Computed values

- hexagonal Mo₂P₃ (P-6m2): r²SCAN density of states within about 0.4 eV of the Fermi level 0.200 states/eV per atom
- trigonal ZrHf₂SeTe₅ (P3m1), Nb-on-Hf substitution (NbHf) (next to 6 Te), 1/8 substitution: SOGGA density of states within about 0.4 eV of the Fermi level 0.325 states/eV per atom
- tetragonal GaPdCoTi (I-4m2), Pb-on-Ga substitution (PbGa), 1/8 substitution: BEEF-vdW density of states within about 0.4 eV of the Fermi level 0.717 states/eV per atom
- tetragonal RhLaAsO (P4/nmm): HSE06 density of states within about 0.4 eV of the Fermi level 0.380 states/eV per atom
- LaFe4Al8 (I4/mmm), neutral O interstitial, 26-atom cell: PBEsol density of states within about 0.4 eV of the Fermi level 0.587 states/eV per atom, spin polarisation near the Fermi level -26.94 %, net spin moment of the cell 10.75 μB, largest spin moment on one atom 1.580 μB
- Mn2BiTe (P-6m2), neutral Bi-on-Mn antisite, 32-atom cell: PBEsol density of states within about 0.4 eV of the Fermi level 0.844 states/eV per atom, spin polarisation near the Fermi level -45.21 %, net spin moment of the cell 51.94 μB, largest spin moment on one atom 3.743 μB
- ZrTiPdIn (P4mm), neutral In vacancy, 32-atom cell: PBEsol density of states within about 0.4 eV of the Fermi level 1.124 states/eV per atom
- Ta3Sn (Pm-3n), Bi substituting for Sn, 25% Bi: r²SCAN density of states within about 0.4 eV of the Fermi level 0.848 states/eV per atom